An O atom (of a hydroxyl; neighbours Zn at 2.04 Å (which has 5 O), In at 2.22 Å (6 O); H at 0.972 Å; 0.97 Å from the defect) at interstitial H (charge +1; as a hydroxyl; nearest metals Zn at 2.5 Å, Ga at 2.6 Å, In at 2.6 Å, Zn at 2.9 Å and In at 3.1 Å) in InGaZnO4 (amorphous, quench rate = 270 K/ps) was studied in r²SCAN (remark: not checked against measurements; a learned potential made the glass; without the cell's charged background, about 0.2 eV higher per unit of positive charge; with the core hole its sign may differ), where its initial-state contribution to the O 1s binding energy shift from the average over O atoms in the defect-free film equals 0.22 eV and its O 1s BE shift (initial state only, same atom, defective minus pristine) equals 0.50 eV.
An O atom (bonded to 4 In; 3.52 Å from the defect) at interstitial H (charge +1; as a hydroxyl; nearest metals In at 2.5 Å, In at 2.6 Å, In at 2.8 Å, In at 2.9 Å and In at 2.9 Å) in amorphous In-Ga-Zn-O (In:Ga:Zn = 10:1:1) was studied in r²SCAN (remark: not checked against measurements; a learned potential made the glass; the structure isn't a minimum in HSE06; includes a lasting rearrangement of the glass; without the cell's charged background, about 0.2 eV higher per unit of positive charge; with the core hole its sign may differ), where its initial-state contribution to the O 1s binding energy shift from the average over O atoms in the defect-free film equals 0.13 eV and its O 1s BE shift (initial state only, same atom, defective minus pristine) equals -0.08 eV.